DFT results

GGA-PBEsol gives BeCd3TeS3 [Amm2] (on the lattice of BeHg3TeS3) an optical transition energy (median) of 5.125 eV.

rev-vdW-DF2 gives Lu2Ge2O5 [P-3m1] (on the lattice of Sc2Ge2O5) an optical transition energy (median) of 4.954 eV.

TASK predicts that SrTaNO2 [Pmc21, orthorhombic] (-1% [010] uniaxial strain) has an optical transition energy (median) of 7.571 eV.

GGA-PBEsol gives MgSiO3 ilmenite (+1.5% equibiaxial strain in (11-20)) an optical transition energy (median) of 12.58 eV, a strain energy of 4.544 meV atom⁻¹ and a mean in-plane stress σ_∥ (positive = tensile) of 5.739 GPa.

r²SCAN gives Sc3AsS3 [Cm, monoclinic] an optical transition energy (median) of 4.863 eV.

r²SCAN gives LiTiPtGa [F-43m, cubic] an optical transition energy (median) of 2.744 eV.

HSE06+BSE predicts that NaLiRaSnS4 [I-4, tetragonal] has an optical transition energy (median) of 6.146 eV.

r²SCAN predicts that PbS [I4/mmm, tetragonal] has an optical transition energy (median) of 3.347 eV.

r²SCAN predicts that SnGe3Se3Te [Amm2, orthorhombic] (-1% equibiaxial strain in (100)) has an optical transition energy (median) of 1.858 eV, a strain energy of 1.675 meV atom⁻¹ and a mean in-plane stress σ_∥ (positive = tensile) of -0.970 GPa.

r²SCAN predicts that Mg2Cd6S7Se [P3m1, trigonal] has an optical transition energy (median) of 6.489 eV.

GGA-PBEsol gives Ge2SiN4 [I-42d, tetragonal] (uniaxial [001] strain of +2%, laterally clamped) an optical transition energy (median) of 8.233 eV and a uniaxial stress (tension positive) of 6.104 GPa.

r²SCAN+D3(BJ) gives AuCl3 [P21/c, monoclinic] (+0.75% equibiaxial strain in (001)) an optical transition energy (median) of 4.557 eV.